Calculated properties

| crystal | symmetry | system | method | remark | result |
|---|---|---|---|---|---|
| ZnInGaO4 | R3m | H_{O}, ordered structural model, O site with 1 Ga and 3 Zn nearest neighbors, q = +1 | r²SCAN + T-matrix | not checked against measurements; the defect's scattering is probably a little low; a weak resonance can come from the cell's size; the real, disordered material conducts heat much less well | resonant phonon-scattering frequency 2.3 THz |
| amorphous In-Zn-O with In:Zn = 1:5 | - | O atom (bonded to 1 In and 3 Zn; to 4 Zn without the defect; 3.00 Å from the defect) at interstitial H (charge -1; as a hydroxyl; nearest metals Zn at 2.4 Å, Zn at 2.5 Å, Zn at 2.5 Å, Zn at 2.6 Å and Zn at 2.7 Å) | LAK on r²SCAN geometries | such values missed their lab check; a learned potential made the glass; metals trap two of the electrons, and in HSE06 such forms are almost never as stable as charge +1; includes a lasting rearrangement of the glass | quadrupole coupling C_Q of ¹⁷O -1.06 MHz |
| Rh(PF3) on Rh(111) | - | - | RPBE//rev-vdW-DF2 | the same calculation in rev-vdW-DF2 missed its lab check; some starts fell apart, so it may be short-lived | formation energy (against Rh(s), HF(g), PH3(g) and H2(g)) -0.93 eV |
| single ruthenium adatom at the B-type step edge, with its triangular microfacet, on nickel (111) | - | - | r²SCAN+rVV10 | the adatom is metastable, as it's lower once it enters or rearranges the surface | energy at the step's foot relative to the terrace -1.055 eV |
| Σ = 19 (116)[1-10] symmetrical tilt GB in fcc Ir | - | - | DFT-r2SCAN | may depend on the cell's size | radius of the largest interstitial hole, to the nearest nucleus 2.07 Å |
| AlH on Mo(110) | - | - | RPBE//rev-vdW-DF2 | the same calculation in rev-vdW-DF2 missed its lab check; some starts fell apart, so it may be short-lived | formation energy (against Al(s) and H2(g)) -0.57 eV |
| Si2H6* dissociation to 2 SiH3* on Ru(0001) pre-covered with 11.8 Si atoms/nm² | - | 1.02 nm² surface supercell | harmonic transition-state theory on RPBE//rev-vdW-DF2 | the surface itself rearranges; the layer rearranges into a lower form than its reference; the layer has a lower arrangement that the search missed; a lower path, on which other bonds change too, may exist | log10 of the backward rate constant in s⁻¹ (300 °C, per site at unit coverages) -9.8 |
| aqueous conversion of [Zn(HO2)2(H2O)3] (trigonal bipyramidal, singlet, ligand bound by 2 O, protonated at O ×2) to [Zn(HO2)(H2O2)(OH)(H2O)3] (octahedral, singlet, ligand bound by 1 O and 1 OH, protonated at O ×2 and coordinated O) | - | balanced by liquid water; ligand, in any protonation state: peroxide | ωB97M-V/SMD//B3LYP-D4 with 12 explicit outer waters and a learned potential's vibrations | not checked against measurements; unsure by about 10 kJ/mol | standard Gibbs energy change at 25 °C 15.0 kJ/mol |